Formula  Space group  Case  Method  Remark  Result
γ-Nb₄N₃  -  -  DFT-PBE  doubtful: it includes the strain energy of another functional's geometry  enthalpy of formation -0.99 eV atom⁻¹
monoclinic SnGeSe₂  P2₁/m, No. 11  nanosheet, 1 monolayer  rev-vdW-DF2  -  cleavage energy 0.46 J m⁻²